First-principles data

- amorphous Ga-Zn oxide (Ga:Zn = 1:2), Zn atom (with a share of the trapped electrons; neighbours O at 1.93, 1.95 and 2.47 Å; nearest metal Zn at 2.51 Å; 1.41 Å from the defect) at an O vacancy (charge 0; the missing O was bonded to 1 Ga and 3 Zn; nearest metals Zn at 1.4 Å, Zn at 1.8 Å, Zn at 1.8 Å, Ga at 3.2 Å and Zn at 3.2 Å): r²SCAN (remark: such values missed their lab check; a learned potential made the glass; includes a lasting rearrangement of the glass) ⁶⁷Zn C_Q 38.1 MHz, η (EFG) 0.41
- amorphous In-Zn mixed oxide with a molar In-to-Zn ratio of 1:2, Zn atom (bonded to 5 O; 3.23 Å from the defect) at an O vacancy (charge 0; the missing O was bonded to 2 In and 1 Zn; nearest metals In at 1.6 Å, Zn at 1.6 Å, In at 2.1 Å, Zn at 2.9 Å and Zn at 3.2 Å): LAK on r2SCAN geometries (remark: such values missed their lab check; a learned potential made the glass; the sign means little, as η is near 1) ⁶⁷Zn C_Q 15.2 MHz
- amorphous Ga-Zn mixed oxide with a molar Ga-to-Zn ratio of 1:1, Zn atom (with a share of the trapped electrons; neighbours O at 1.93, 2.00 and 2.12 Å; nearest metal Ga at 2.56 Å; 1.77 Å from the defect) at an O vacancy (charge 0; the missing O was bonded to 1 Ga and 2 Zn; nearest metals Ga at 1.5 Å, Zn at 1.8 Å, Zn at 2.1 Å, Ga at 2.8 Å and Ga at 3.3 Å): LAK on r2SCAN geometries (remark: such values missed their lab check; a learned potential made the glass) ⁶⁷Zn C_Q 21.0 MHz, η (EFG) 0.64
- non-crystalline In–Ga–Zn oxide with [In]:[Ga]:[Zn] = 2:1:3, Zn atom (bonded to 4 O; 2.40 Å from the defect) at an O vacancy (charge +2; the missing O was bonded to 2 Ga and 2 Zn; nearest metals Ga at 1.9 Å, Zn at 2.4 Å, Ga at 2.4 Å, Zn at 2.5 Å and Zn at 3.6 Å): r²SCAN (remark: such values missed their lab check; a learned potential made the glass; includes a lasting rearrangement of the glass) ⁶⁷Zn C_Q -21.1 MHz, η (EFG) 0.33
- amorphous Ga-Zn mixed oxide with a molar Ga-to-Zn ratio of 5:1, Zn atom (bonded to 4 O; 3.53 Å from the defect) at an O vacancy (charge 0; the missing O was bonded to 3 Ga; nearest metals Ga at 1.6 Å, Ga at 1.7 Å, Ga at 2.3 Å, Ga at 3.2 Å and Ga at 3.3 Å): r²SCAN (remark: such values missed their lab check; a learned potential made the glass; includes a lasting rearrangement of the glass) ⁶⁷Zn C_Q -23.8 MHz, η (EFG) 0.63
- non-crystalline In–Ga–Zn oxide with [In]:[Ga]:[Zn] = 3:1:1, Zn atom (bonded to 5 O; to 4 O without the defect; 3.76 Å from the defect) at an O vacancy holding one H (charge -1; as H on metal; the missing O was bonded to 2 In and 2 Zn; nearest metals Zn at 1.8 Å, Zn at 1.9 Å, In at 2.1 Å, In at 2.6 Å and Zn at 3.7 Å): r²SCAN (remark: such values missed their lab check; a learned potential made the glass; it may ionize in a larger cell; metals trap two of the electrons, and in HSE06 such forms are almost never as stable as charge +1; the sign means little, as η is near 1) ⁶⁷Zn C_Q 17.3 MHz, η (EFG) 0.98
- non-crystalline In–Ga–Zn oxide with [In]:[Ga]:[Zn] = 1:3:6, Zn atom (bonded to 5 O; 3.68 Å from the defect) at an O vacancy holding one H (charge +1; as H on metal; the missing O was bonded to 1 Ga and 2 Zn; nearest metals Zn at 1.8 Å, Ga at 1.8 Å, Ga at 2.8 Å, Zn at 2.9 Å and Zn at 3.4 Å): HSE06 on r2SCAN geometries (remark: such values missed their lab check; a learned potential made the glass) ⁶⁷Zn C_Q 18.1 MHz
- amorphous Ga-Zn mixed oxide with a molar Ga-to-Zn ratio of 2:1, Zn atom (bonded to 5 O; to 4 O without the defect; 3.34 Å from the defect) at an O vacancy with one H 3.6 Å away (charge -1; as H on metal; the missing O was bonded to 2 Ga and 1 Zn; the metals nearest to the vacant site are Ga at 1.5 Å, Ga at 1.6 Å, Zn at 2.1 Å, Ga at 3.2 Å and Ga at 3.2 Å): r²SCAN (remark: such values missed their lab check; a learned potential made the glass; metals trap two of the electrons; includes a lasting rearrangement of the glass; the sign means little, as η is near 1) ⁶⁷Zn C_Q 15.7 MHz, η (EFG) 0.99